First-principles data

Task: estimate the PBEsol on HSE06 geometries result for the Al_Zr–Y_Zr complex in monoclinic zirconium dioxide (charge -1, spin 1/2, about C1 symmetry, nucleus: Zr with 7 O at 2.03 to 2.33 Å, 3.72 Å from the atom with the most spin) (remark: this charge is never the stable one).
Answer: ⁹¹Zr quadrupole coupling constant C_Q -28.2 MHz and spin-up minus spin-down electron count in the atom's Voronoi cell 0.001 electrons

Task: estimate the r2SCAN on HSE06 geometries result for the N_O–Ta_Hf complex in ordered Hf0.5Zr0.5O2 in Pc, monoclinic (polar orthorhombic phase, Hf and Zr in alternate (001) planes, charge -1, spin 1/2, on the O site with 2 Hf and 2 Zr at a mean 2.19 Å, about C1 symmetry, nucleus: Zr with 7 O at 2.04 to 2.25 Å, 3.46 Å from the atom with the most spin) (remark: not checked against measurements).
Answer: ⁹¹Zr quadrupole coupling constant C_Q -17.8 MHz